DFT results

Calculations on a neutral As vacancy in Al4PAs2Sb (P-42m) (64-atom cell, from the pure elements) with GGA-PBEsol (remark: doubtful: it includes the strain energy of another functional's geometry) yield an E$_{form}$ of 3.11 eV.
With SevenNet-0 (machine-learned potential), we obtain for MoGeSi (I4mm, #107) a softest optical mode frequency at q = 0 (negative if unstable) of 120.5 cm-1.
Calculations on Ag$_4$In$_3$Sn (Pmm2, #25) with GGA-PBE yield a D$_{calc}$ of 8.403 g/cm³, a mean nearest-neighbour distance of 2.878 Å, a cell length a of 3.545 Å, a b-axis length of 4.650 Å, a unit cell dimension c of 10.73 Å and a mean nearest-neighbour (NN) distance of silver for a coordination number of 9 of 2.983 Å.
With GGA-PBEsol, we obtain for Al substituting for Zn (site 2 of 2) in Zn3P2S8 (P-4n2) (1 in 6) an energy of substitution of 0.85 eV.
With GGA-PBEsol, we obtain for Mo3MnAl2 (P4mm) a C$_{33}$ of 278.5 GPa, a C$_{44}$ of 94.08 GPa, a ν$_H$ of 0.290, a longitudinal sound velocity v$_l$ (polycrystalline) of 6.588 km s⁻¹, an isotropic aggregate V$_S$ of 3.584 km s⁻¹ and a θ$_D$ from the mean sound velocity of 490.8 K.
With GGA-PBE, we obtain for VCrMo2N4 (P-3m1, trigonal) (remark: doubtful) a ΔE$_f$ of -0.61 eV/atom.
Calculations on Vac$_\text{O}$ (q = 0) in ScInO$_3$ (R3c, #161) (40-atom cell) with HSEsol yield a calculated width of the largest electronic gap close to E$_F$ of 2.872 eV and a calculated highest occupied to lowest unoccupied eigenvalue gap of 2.872 eV.
Calculations on the (010) surface plane of CrWB$_2$ (Amm2, #38) (4.5 Å film) with LDA (remark: doubtful) yield a mean density of states in a window of roughly ±0.2 eV centred on E$_F$ of 0.896 states/eV per atom.
With TPSS, we obtain for calcium molybdenum oxide (I4$_1$/amd, #141) (remark: doubtful) a hole conductivity effective mass (directional harmonic mean) of 7.928 m_0.
Calculations on a sheet of TiSnSe4 (Pmn21) (1 layer) with optB88-vdW yield an energy of cleavage of 0.37 J/m2.
Calculations on MnZnO$_2$ (P$\bar{6}$m2, #187) with MACE-MPA-0 (machine-learned potential) (remark: not the ground state) yield an average volume per atom of 12.7 Å3/atom.
Calculations on the (110) surface plane of ordered Ge$_{0.5}$Si$_{0.5}$O$_2$ (C222$_1$, #20) (15.0 Å film) with HSE06@PBE yield an ionization potential of 9.65 eV.
Calculations on a 2D form of ordered SbTa$_{0.5}$Nb$_{0.5}$S$_4$ with GGA-PBE yield a vacuum work function of 5.58 eV.
When PbSe (Fm-3m) is measured, the formation enthalpy is -24.6 kcal/mol (clausthalite). With GGA-PBE, we obtain for clausthalite (lead monoselenide) a ΔE$_f$ of -0.56 eV/atom.
With PBE0, we obtain for InAlPAs (P3m1) a calculated width of the largest electronic gap close to E$_F$ of 2.296 eV and a calculated highest occupied to lowest unoccupied eigenvalue gap of 2.296 eV.
In the lab, GaSe (phase not stated) shows an ionisation energy of 5.4 eV. With PBE+D3(BJ), we obtain for a sheet of δ-GaSe (P63mc) (3 layers) an ionization potential of 5.32 eV.